Computed values

A substitutional Sn impurity at the C site (Sn_C) in silicon carbodiimide nitride (Aea2) was studied in DFT (r2SCAN), where its nearest-neighbour Sn–N distance, charge state +2 equals 1.94 Å, its tin displacement from the lattice site in the +2 charge state equals 1.76 Å, its nearest-neighbour Sn–N distance, charge state +1 equals 1.93 Å, its tin displacement from the lattice site in the +1 charge state equals 1.14 Å, its nearest-neighbour Sn–N distance, charge state 0 equals 1.86 Å and its tin displacement from the lattice site in the 0 charge state equals 0.63 Å.